Computed values

## GaAs, Cu_Ga-As_Ga pair, lowest-energy configuration for each charge state
HSE results
ε(0/-1) − E_VBM at ΔV/V = -1.5% (hydrostatic): 1.035 eV
ε(0/-1) − E_VBM at ΔV/V = +1.5% (hydrostatic): 0.983 eV
Ev-referenced 0/-1 charge-state transition energy at -2% biaxial strain in the (001) plane, most favourable orientation: 0.958 eV
Ev-referenced 0/-1 charge-state transition energy at +2% biaxial strain in the (001) plane, most favourable orientation: 0.825 eV
(0/-1) charge transition level above the VBM at -1% strain under uniaxial stress along [110], most favorable defect orientation: 0.949 eV
(0/-1) charge transition level above the VBM at +1% strain under uniaxial stress along [110], most favorable defect orientation: 0.952 eV

## Si2N2O in Cmc21, Al on Si's site next to interstitial H, in its lowest form at each charge
HSE results
remark: the supercell may bias an open shell's anisotropy; not checked against measurements
ε(+1/0) − E_VBM at ΔV/V = -1.5% (hydrostatic): 0.056 eV
ε(+1/0) − E_VBM at ΔV/V = +1.5% (hydrostatic): 0.006 eV
CTL (+1/0) referenced to the valence band edge, -2% in-plane biaxial strain on (001): 0.144 eV
(+1/0) charge transition level above the VBM at -1% strain under uniaxial stress along [100]: 0.049 eV
(+1/0) charge transition level above the VBM at +1% strain under uniaxial stress along [100]: 0.008 eV

## cubic diamond (C), S_C-Be_C pair, lowest-energy configuration for each charge state
HSE results
ε(0/-1) − E_VBM at ΔV/V = -1.5% (hydrostatic): 5.107 eV
ε(0/-1) − E_VBM at ΔV/V = +1.5% (hydrostatic): 5.022 eV
Ev-referenced 0/-1 charge-state transition energy at -2% biaxial strain in the (001) plane, most favourable orientation: 4.877 eV
Ev-referenced 0/-1 charge-state transition energy at +2% biaxial strain in the (001) plane, most favourable orientation: 4.419 eV
(0/-1) charge transition level above the VBM at -1% strain under uniaxial stress along [110], most favorable defect orientation: 5.009 eV
(0/-1) charge transition level above the VBM at +1% strain under uniaxial stress along [110], most favorable defect orientation: 4.801 eV

## 4H-SiC in P63mc, Si on C's site next to interstitial H, in its lowest form at each charge
HSE results
remark: not checked against measurements
ε(+1/-1) − E_VBM at ΔV/V = -1.5% (hydrostatic): 1.871 eV
ε(+1/-1) − E_VBM at ΔV/V = +1.5% (hydrostatic): 1.815 eV
CTL (+1/-1) referenced to the valence band edge, -2% in-plane biaxial strain on (001): 1.820 eV
CTL (+1/-1) referenced to the valence band edge, +2% in-plane biaxial strain on (001): 1.693 eV
(+1/-1) charge transition level above the VBM at -1% strain under uniaxial stress along [100], most favorable defect orientation: 1.787 eV
(+1/-1) charge transition level above the VBM at +1% strain under uniaxial stress along [100], most favorable defect orientation: 1.794 eV

## beta-Ga2O3 in C2/m, Fe on Ga's site next to Mg on Ga's site, in its lowest form at each charge
HSE results
remark: the supercell may bias an open shell's anisotropy; not checked against measurements
ε(+1/0) − E_VBM at ΔV/V = -1.5% (hydrostatic): 0.689 eV
ε(+1/0) − E_VBM at ΔV/V = +1.5% (hydrostatic): 0.597 eV
CTL (+1/0) referenced to the valence band edge, -2% in-plane biaxial strain on (001): 0.752 eV
CTL (+1/0) referenced to the valence band edge, +2% in-plane biaxial strain on (001): 0.438 eV
(+1/0) charge transition level above the VBM at -1% strain under uniaxial stress along [100]: 0.697 eV
(+1/0) charge transition level above the VBM at +1% strain under uniaxial stress along [100]: 0.583 eV

## α-Al2O3 in R-3c, #167, Y_Al-Ga_Al pair, lowest-energy configuration for each charge state
HSE results
remark: not checked against measurements
ε(0/-2) − E_VBM at ΔV/V = -1.5% (hydrostatic): 7.509 eV
ε(0/-2) − E_VBM at ΔV/V = +1.5% (hydrostatic): 7.174 eV
CTL (0/-2) referenced to the valence band edge, -2% in-plane biaxial strain on (001): 7.606 eV
CTL (0/-2) referenced to the valence band edge, +2% in-plane biaxial strain on (001): 6.824 eV
(0/-2) charge transition level above the VBM at -1% strain under uniaxial stress along [100], most favorable defect orientation: 7.387 eV
(0/-2) charge transition level above the VBM at +1% strain under uniaxial stress along [100], most favorable defect orientation: 7.250 eV

## ordered Hf0.5Zr0.5O2 in Pc, #7, Ti_Hf-N_O pair, ordered alloy, lowest-energy configuration for each charge state
HSE results
remark: not checked against measurements
ε(+3/+1) − E_VBM at ΔV/V = -1.5% (hydrostatic): 2.019 eV
ε(+3/+1) − E_VBM at ΔV/V = +1.5% (hydrostatic): 2.072 eV
CTL (+3/+1) referenced to the valence band edge, -2% in-plane biaxial strain on (001): 1.961 eV
CTL (+3/+1) referenced to the valence band edge, +2% in-plane biaxial strain on (001): 2.117 eV
(+3/+1) charge transition level above the VBM at -1% strain under uniaxial stress along [100]: 2.008 eV
(+3/+1) charge transition level above the VBM at +1% strain under uniaxial stress along [100]: 2.076 eV

## ZnSe, V_Zn-V_Zn pair, lowest-energy configuration for each charge state
HSE results
remark: the pair may not be bound; not checked against measurements
ε(-2/-3) − E_VBM at ΔV/V = -1.5% (hydrostatic): 1.576 eV
ε(-2/-3) − E_VBM at ΔV/V = +1.5% (hydrostatic): 1.641 eV
Ev-referenced -2/-3 charge-state transition energy at -2% biaxial strain in the (001) plane, most favourable orientation: 1.608 eV
Ev-referenced -2/-3 charge-state transition energy at +2% biaxial strain in the (001) plane, most favourable orientation: 1.593 eV
(-2/-3) charge transition level above the VBM at -1% strain under uniaxial stress along [110], most favorable defect orientation: 1.592 eV
(-2/-3) charge transition level above the VBM at +1% strain under uniaxial stress along [110], most favorable defect orientation: 1.603 eV

## wurtzite ZnO in P63mc, Te on O's site, in its lowest form at each charge
HSE results
remark: not checked against measurements
ε(+1/0) − E_VBM at ΔV/V = -1.5% (hydrostatic): 0.867 eV
ε(+1/0) − E_VBM at ΔV/V = +1.5% (hydrostatic): 0.887 eV
CTL (+1/0) referenced to the valence band edge, -2% in-plane biaxial strain on (001): 0.860 eV
CTL (+1/0) referenced to the valence band edge, +2% in-plane biaxial strain on (001): 1.036 eV
(+1/0) charge transition level above the VBM at -1% strain under uniaxial stress along [100]: 0.839 eV
(+1/0) charge transition level above the VBM at +1% strain under uniaxial stress along [100]: 0.886 eV

## wurtzite GaN in P63mc, Si on Ga's site next to interstitial N, in its lowest form at each charge
HSE results
remark: the pair may not be bound; not checked against measurements
ε(+2/+1) − E_VBM at ΔV/V = -1.5% (hydrostatic): 0.992 eV
ε(+2/+1) − E_VBM at ΔV/V = +1.5% (hydrostatic): 1.056 eV
CTL (+2/+1) referenced to the valence band edge, -2% in-plane biaxial strain on (001): 0.880 eV
CTL (+2/+1) referenced to the valence band edge, +2% in-plane biaxial strain on (001): 1.019 eV
(+2/+1) charge transition level above the VBM at -1% strain under uniaxial stress along [100], most favorable defect orientation: 0.944 eV
(+2/+1) charge transition level above the VBM at +1% strain under uniaxial stress along [100], most favorable defect orientation: 0.988 eV

## monoclinic HfO2 in P21/c, #14, Y_Hf-W_Hf pair, lowest-energy configuration for each charge state
HSE results
remark: the supercell may bias an open shell's anisotropy; not checked against measurements
ε(+1/0) − E_VBM at ΔV/V = -1.5% (hydrostatic): 3.078 eV
ε(+1/0) − E_VBM at ΔV/V = +1.5% (hydrostatic): 3.050 eV
CTL (+1/0) referenced to the valence band edge, -2% in-plane biaxial strain on (001): 3.170 eV
CTL (+1/0) referenced to the valence band edge, +2% in-plane biaxial strain on (001): 3.040 eV
(+1/0) charge transition level above the VBM at -1% strain under uniaxial stress along [100]: 3.086 eV
(+1/0) charge transition level above the VBM at +1% strain under uniaxial stress along [100]: 3.018 eV

## cubic BAs in F-43m, #216, Si_B-As_B pair, lowest-energy configuration for each charge state
HSE results
remark: the pair may not be bound; not checked against measurements
ε(+1/0) − E_VBM at ΔV/V = -1.5% (hydrostatic): 1.382 eV
ε(+1/0) − E_VBM at ΔV/V = +1.5% (hydrostatic): 1.425 eV
(+1/0) charge transition level above the VBM at -1% strain under uniaxial stress along [110], most favorable defect orientation: 1.266 eV

## zinc-blende Si0.5Ge0.5, Ni_Si, ordered alloy, lowest-energy configuration for each charge state
HSE results
remark: the same atoms are lower as another defect; the spin is unsure; not checked against measurements
ε(0/-1) − E_VBM at ΔV/V = -1.5% (hydrostatic): 0.377 eV
ε(0/-1) − E_VBM at ΔV/V = +1.5% (hydrostatic): 0.377 eV
Ev-referenced 0/-1 charge-state transition energy at -2% biaxial strain in the (001) plane, most favourable orientation: 0.230 eV
Ev-referenced 0/-1 charge-state transition energy at +2% biaxial strain in the (001) plane, most favourable orientation: 0.127 eV
(0/-1) charge transition level above the VBM at +1% strain under uniaxial stress along [110], most favorable defect orientation: 0.285 eV

## AlN, Si_Al-Hf_Al pair, lowest-energy configuration for each charge state
HSE results
remark: its two charges lie on unlike sites or axes; not checked against measurements
ε(0/-1) − E_VBM at ΔV/V = -1.5% (hydrostatic): 4.987 eV
ε(0/-1) − E_VBM at ΔV/V = +1.5% (hydrostatic): 4.812 eV
CTL (0/-1) referenced to the valence band edge, -2% in-plane biaxial strain on (001): 5.201 eV
CTL (0/-1) referenced to the valence band edge, +2% in-plane biaxial strain on (001): 4.639 eV
(0/-1) charge transition level above the VBM at -1% strain under uniaxial stress along [100], most favorable defect orientation: 4.979 eV
(0/-1) charge transition level above the VBM at +1% strain under uniaxial stress along [100], most favorable defect orientation: 4.864 eV

## GaP, Ta_Ga, lowest-energy configuration for each charge state
HSE results
remark: not checked against measurements
ε(+1/0) − E_VBM at ΔV/V = -1.5% (hydrostatic): 0.803 eV
ε(+1/0) − E_VBM at ΔV/V = +1.5% (hydrostatic): 0.823 eV
Ev-referenced +1/0 charge-state transition energy at -2% biaxial strain in the (001) plane, most favourable orientation: 0.774 eV
Ev-referenced +1/0 charge-state transition energy at +2% biaxial strain in the (001) plane, most favourable orientation: 0.736 eV
(+1/0) charge transition level above the VBM at -1% strain under uniaxial stress along [110], most favorable defect orientation: 0.764 eV
(+1/0) charge transition level above the VBM at +1% strain under uniaxial stress along [110], most favorable defect orientation: 0.792 eV